First-principles data

O hopping along O-Si⁴⁺-O in amorphous SiO2, model C (around 60: Si-O-Si 131° and 129°) was studied in PET-MAD (a learned potential), where its hop reaction energy (E_FS − E_IS) equals 0.177 eV and its activation energy for migration equals 2.26 eV.
a Σ17(410) grain boundary in Cu with S in hole 2 was studied in PET-MAD (a learned potential), where its segregation energy per point defect equals -0.927 eV, its grain boundary energy equals 0.393 J m⁻² and its excess volume equals 0.910 angstrom.
Within r2SCAN (VASP, relaxed, spin orbit: False), Sb for Si in plane 2 (site 4, with 3 Ti and 3 Si as neighbours) at a contact of amorphous Ti0.50Si0.50 on Si, sample 14 is found to have a segregation energy E_seg from the bulk of -0.709 eV, a ΔSBH for electrons of -0.0542 eV and an extra volume due to the impurity atom of 13.5 Å³.
Within r2SCAN (CP2K, on a learned potential's structure), a Σ13(134) grain boundary in Mo with its roomy atom taken out is found to have a specific resistance γ_R of 0.9347 fΩ m².
Within r2SCAN (VASP, relaxed, force limit: 0.01, spin orbit: False), In substituting for Si in plane 3 (site 4, 4 Si neighbors) at the a-Ti0.62Si0.38/Si interface, sample 1 is found to have a segregation energy E_seg from the bulk of -0.804 eV, a ΔSBH for electrons of 0.326 eV and an extra volume due to the impurity atom of 6.92 Å³.
Within PET-MAD (a learned potential), C hopping along O-Si⁴⁺-O at a Si(110)/SiO2 interface, model D (around 32: Si-O-Si 158° and 128°) is found to have a hop reaction energy (E_FS − E_IS) of 0.0242 eV and an activation energy for migration of 1.98 eV.
the S-for-Ge substitution in the amorphous layer of the Ti0.50(Si,Ge)0.50/Si0.5Ge0.5 junction (wide sample 4, site 6, local environment: 5 Ti, 1 Ge, 1 Si) was studied in PET-MAD (a learned potential, unrelaxed), where its segregation energy E_seg from the bulk equals -1.60 eV.
Within PET-MAD (a learned potential), O/Re/Rh/Re(0001) is found to have an oxygen adsorption energy (θ = 1/4 ML) of -4.55 eV, an O adsorption energy (θ = 1/4 → 1/2 ML) of -4.49 eV, an incremental adsorption energy of O from 1/2 to 1 ML coverage of -3.89 eV and a frequency of the oxygen vibration normal to the surface at 1/4 ML coverage of 523 cm-1.
Within DFT-r2SCAN, a Σ3(111) grain boundary in Cu with a vacancy at the compressed site (3-fold supercell) is found to have a segregation energy per point defect of -0.0227 eV, a grain boundary energy of 1.14 J m⁻² and an excess volume of 0.504 angstrom.
Within a tunnelling model on r2SCAN (VASP, relaxed, spin orbit: False), Sb for Ge in plane 4 (site 3, with 3 Ge and 1 Si as neighbours) at a contact of amorphous Ti0.50(Si,Ge)0.50 on Si0.5Ge0.5, sample 3 is found to have a log₁₀ of contact resistivity ρ_c in Ω-cm² of -9.47.
Within the mean of r2SCAN and BEEF-vdW, O on Zr(0001) exposed to 3 L O2 at 350 K is found to have a differential O adsorption energy at the final coverage of -5.96 eV and an average oxygen chemisorption energy of -6.00 eV.
Within PET-MAD (a learned potential), arsenic diffusion via O-Si⁴⁺-O around site 27 in thick SiO2/Si(001) interface model F strained by +4.0% (Si-O-Si bond angles of 159° and 179°) is found to have a formation energy with respect to the atom in crystalline silicon of 3.96 eV and a hop reaction energy (E_FS − E_IS) of -1.25 eV.
Within r2SCAN (VASP, relaxed, spin orbit: False), In substituting for Si in plane 4 (site 1, 4 Si neighbors) at the a-Pt0.50Si0.50/Si interface, sample 4 is found to have a segregation energy E_seg from the bulk of -0.0275 eV, a ΔSBH for electrons of 0.162 eV and an extra volume due to the impurity atom of 2.13 Å³.
Within DFT-HSE06, S diffusion via the O–Si⁴⁺–S_O path in a-SiO2 (model A, around site 144, ∠Si–O–Si = 174° and 131°) is found to have a formation energy with respect to the atom in crystalline silicon of 2.41 eV, a hop reaction energy (E_FS − E_IS) of -2.36 eV and an activation energy for migration of 0.113 eV.
the Se-doped a-Ti0.50Si0.50/Si contact (wide sample 3, dopant on Si site 6 in the film, next to 7 Ti + 2 Si) was studied in a tunnelling model on r2SCAN (VASP, relaxed), where its log₁₀ of contact resistivity ρ_c in Ω-cm² equals -9.31.
substitutional P on Si site 1 (2 Ge and 2 Si neighbors) in layer 1 of the a-Ti0.50(Si,Ge)0.50/Si0.5Ge0.5 interface (sample 11) was studied in a tunnelling model on r2SCAN (VASP, relaxed), where its log₁₀ of contact resistivity ρ_c in Ω-cm² equals -9.17.
Within a tunnelling model on HSE06 + SOC, Ga for Si in the film (site 5, with 6 Ti and 3 Si as neighbours) at a contact of amorphous Ti0.50Si0.50 on Si, sample 2 is found to have a log₁₀ of contact resistivity ρ_c in Ω-cm² of -8.09.
a (10-11) grain boundary in Ru with O in hole 3 was studied in r2SCAN (our DFT code, on a learned potential's structure), where its specific resistance γ_R equals 0.5993 fΩ m².
Within DFT-r2SCAN, Sb substituting for Si in plane 5 (site 1, 4 Si neighbors) at the a-Mo0.33Si0.67/Si interface, sample 3 is found to have an extra volume due to the impurity atom of 8.70 Å³, an energy remaining after the dopant is removed of 0.0015 eV and a magnitude of the residual volume change ΔV_res after dopant removal of 0.19 Å³.
the Si/amorphous Pt0.50Si0.50 interface (sample 2) with Sb in place of Si at site 1 of layer 1 (neighboring atoms: 2 Pt and 2 Si) was studied in HSE06 + SOC, where its segregation energy E_seg from the bulk equals -1.01 eV and its ΔSBH for electrons equals -0.158 eV.
Ge hopping along O-C(for Si⁴⁺)-O at a Si(110)/SiO2 interface, model A (around 12: Si-O-Si 131° and 129°) at +4.0% strain was studied in r2SCAN (VASP, on a learned potential's structure), where its hop reaction energy (E_FS − E_IS) equals 0.0592 eV and its activation energy for migration equals 2.77 eV.
Within BEEF-vdW (VASP), oxygen on a monolayer of Mo on Pt(111) at +3% strain is found to have an oxygen adsorption energy (θ = 1/4 ML) of -4.31 eV, an O adsorption energy (θ = 1/4 → 1/2 ML) of -4.27 eV, a change in surface work function upon adsorption of 1/4 ML of -0.18 eV and a frequency of the oxygen vibration normal to the surface at 1/4 ML coverage of 464 cm-1.
B substituting for Si in plane 4 (site 1, 4 Si neighbors) at the a-Ti0.50Si0.50/Si interface, sample 26 was studied in DFT-r2SCAN, where its extra volume due to the impurity atom equals -11.7 Å³, its energy remaining after the dopant is removed equals 0.0025 eV and its magnitude of the residual volume change ΔV_res after dopant removal equals 0.18 Å³.
Within LDA (SIESTA, unrelaxed, basis: double-ζ polarised, transmission mesh ang: 130), a (10-11) grain boundary in Ru with its tight atom taken out, in a 6-fold cell is found to have a specific resistance γ_R of 0.4119 fΩ m².
Within r2SCAN (VASP, relaxed, arrangements: 3, test path: True), the O–Si(IV)–O hop of selenium around site 47 (∠Si–O–Si = 129° and 137°) in model B of amorphous SiO2 at an applied strain of -2.1% is found to have a hop reaction energy (E_FS − E_IS) of 1.20 eV and an activation energy for migration of 1.49 eV.
Within PET-MAD (a learned potential), As hopping along Si³⁺-O-Ge(for Si³⁺) at a Si(001)/SiO2 interface, model B (across 6: Si-O-Si 137°) is found to have a hop reaction energy (E_FS − E_IS) of -0.643 eV and an activation energy for migration of 0.147 eV.
Within r2SCAN (VASP), O_ads on Ir(111) covered with one monolayer of Pt and then dosed with 3 L of O2 at 350 K is found to have a differential O adsorption energy at the final coverage of -0.727 eV and an average oxygen chemisorption energy of -0.66 eV.
oxygen on W(110), after 1000 L of O2 at 350 K was studied in kinetic Monte Carlo on r2SCAN (VASP), where its O* coverage equals 1 ML.
Within DFT-r2SCAN, a Σ7(123) molybdenum grain boundary with phosphorus in interstice 1 and chlorine replacing the host atom at the spacious site is found to have a segregation energy per point defect of -1.84 eV, a grain boundary energy of -1.14 J m⁻², an excess volume of 1.76 angstrom and a specific resistance γ_R of 1.482 fΩ m².
Within r2SCAN (VASP, four layers), an O adlayer on a monolayer Co film on Ir(111) under an imposed strain of -3% (remark: may be unconverged) is found to have a change in surface work function upon adsorption of 1/4 ML of 0.54 eV.
substitutional As on Ge site 24 (7 Ti neighbors) in the amorphous Ti0.50(Si,Ge)0.50 contact layer on Si0.5Ge0.5 (wide sample 6) was studied in HSE06 + SOC, where its segregation energy E_seg from the bulk equals -1.48 eV and its ΔSBH for electrons equals -0.017 eV.
Pt hopping along O-Si⁴⁺-CH2(for O) at a Si(110)/SiO2 interface, model G (around 37: Si-O-Si 158° and 150°) at -0.1% strain was studied in DFT-HSE06, where its hop reaction energy (E_FS − E_IS) equals -0.629 eV and its activation energy for migration equals 0.361 eV.